| Compound | Space group | Method | Result | experiment |
|---|---|---|---|---|
| orthorhombic iodine(I) bromide | Cmcm | DFT-r2SCAN | ρ 4.28 g/cm3; decomposition energy ΔEd (compound minus competing phases) -26 meV per atom | IBr (Cmc21): density = 4.4157 g/cm³ (273 K) |
| ZrNi2Si2 | I4/mmm | DFT-r2SCAN | ρ 6.48 g/cm3; decomposition energy ΔEd (compound minus competing phases) -48 meV per atom; atomisation energy per atom 5.71 eV per atom; DOS at EF 0.51 per eV per atom | - |
| hexagonal PtCa2Ge3 | P6/mmm | DFT-r2SCAN | ρ 6.25 g/cm3; decomposition energy ΔEd (compound minus competing phases) -36 meV per atom; atomisation energy per atom 4.40 eV per atom; DOS at EF 0.23 per eV per atom | - |
| double perovskite strontium yttrium tantalate | - | DFT-r2SCAN | ρ 6.38 g/cm3; decomposition energy ΔEd (compound minus competing phases) -45 meV per atom; atomisation energy per atom 6.74 eV per atom | - |
| In2Al2Si3O10 | Fdd2 | r2SCAN+rVV10 | ρ 3.23 g/cm3; decomposition energy ΔEd (compound minus competing phases) 88 meV per atom; atomisation energy per atom 6.00 eV per atom | - |
| tetragonal ReTi2C | I4mm | DFT-r2SCAN | ρ 9.20 g/cm3; atomisation energy per atom 6.69 eV per atom; DOS at EF 0.82 per eV per atom | - |
| rhombohedral OsCoGdH6 | R3m | DFT-r2SCAN | ρ 8.30 g/cm3; atomisation energy per atom 3.70 eV per atom | - |
| cubic PdAgCsCl6 | F-43m | DFT-r2SCAN | ρ 3.71 g/cm3; atomisation energy per atom 2.68 eV per atom | - |
| monoclinic Tl3PTeSe2 | Cm | r2SCAN+rVV10 | ρ 7.55 g/cm3; decomposition energy ΔEd (compound minus competing phases) 57 meV per atom; atomisation energy per atom 2.94 eV per atom | - |
| hexagonal Th3Si5H | P-62m | DFT-r2SCAN | ρ 7.73 g/cm3; decomposition energy ΔEd (compound minus competing phases) 0 meV per atom; atomisation energy per atom 5.48 eV per atom; DOS at EF 0.59 per eV per atom | - |
| orthorhombic TiAlCsO4 | Pna21 | DFT-r2SCAN | ρ 3.52 g/cm3; decomposition energy ΔEd (compound minus competing phases) -26 meV per atom; atomisation energy per atom 5.98 eV per atom | - |
| W3Be2 | P4/mbm | DFT-r2SCAN | ρ 15.31 g/cm3; atomisation energy per atom 6.49 eV per atom; DOS at EF 0.245 per eV per atom | - |